crystal	symmetry	theory	average electron effective mass [m_0]
chalcopyrite AgGaSe2	I-42d	r²SCAN+rVV10	0.11
Cl3 Cs1 Cu2	Cmcm	r²SCAN+rVV10	0.42